Calculated properties

## aqueous [Ti(H2PO4)(OH)(H2O)4]⁺, octahedral, doublet, ligand bound by 1 phosphoryl O, protonated at phosphoryl O ×2; ligand, in any protonation state: phosphate
ωB97M-V/SMD//B3LYP-D4 with no outer waters results
intrinsic atomic orbital (IAO) charge of the Ti atom: 1.38 e
IAO charge on the H2PO4 ligand: -0.62 e
net IAO charge on coordinated hydroxide: -0.39 e
average H2O ligand charge (IAO): 0.16 e
IAO charge on the most positive H: 0.441 e
Nα − Nβ on Ti: 0.99

## [TiO(H3SiO4)2(OH)2]²⁻ in aqueous solution, distorted square pyramidal, singlet, ligand bound by 2 O, protonated at O ×6; ligand, in any protonation state: silicate
ωB97M-V/SMD//B3LYP-D4 with no outer waters results
intrinsic atomic orbital (IAO) charge of the Ti atom: 1.41 e
mean q_IAO per H3SiO4 ligand: -0.75 e
average IAO charge per hydroxide ligand: -0.54 e
IAO charge on the oxo ligand: -0.83 e
IAO charge on the most positive H: 0.419 e

## [TiO(C3H4O3)(OH)2]²⁻ in aqueous solution, distorted trigonal bipyramidal, singlet, ligand bound by 1 alcohol O and 1 carboxyl O; ligand, in any protonation state: L-lactate
ωB97M-V/SMD//B3LYP-D4 with no outer waters results
intrinsic atomic orbital (IAO) charge of the Ti atom: 1.37 e
intrinsic atomic orbital charge on the L-lactate ligand: -1.36 e
average IAO charge per hydroxide ligand: -0.56 e
IAO charge on the oxo ligand: -0.88 e
IAO charge on the most positive H: 0.386 e